{"formula": "monoclinic HfO2", "case": "Na_Hf center, net spin moment: 1 μB for charge 0, 0 μB for charge -1, metastable defect configuration for charge -1", "xc": "HSE06", "remark": "the carrier changes its orbital on the way; one vibration describes it poorly; such barriers missed their lab check, and real ones can be far lower", "ΔEb for electron capture, q = 0 (classical, from potential energy curves along the configuration coordinate) [eV]": 2.31, "Eb (Marcus), electron capture, q = 0 [eV]": 1.04}